Simulation summary

Q: What does r²SCAN with HSE06 band edges give for W_Ga in ordered Ga0.875Al0.125As [F-43m, No. 216] (chemically ordered alloy, 4a site, 4 As neighbors, mean bond length 2.46 Å)?
A: The zero phonon line (hole capture at charge 0) is 0.95 eV, the relaxation energy (hole capture at charge 0) is 0.05 eV and the emission width at 300 K (hole capture at charge 0) is 0.12 eV.

Q: What does r²SCAN with HSE06 band edges + a polaron self-interaction correction give for Ba on Hf's site in HfZrO4 [Cmmm]?
A: The zero phonon line (electron capture at charge -1) is 4.28 eV, the relaxation energy (electron capture at charge -1) is 1.37 eV, the mean phonon energy (electron capture at charge -1) is 54 meV, the lower bound on the Huang Rhys factor (electron capture at charge -1) is 25.2, the classical barrier to nonradiative capture (electron capture at charge -1) is 1.55 eV and the emission width at 300 K (electron capture at charge -1) is 0.73 eV.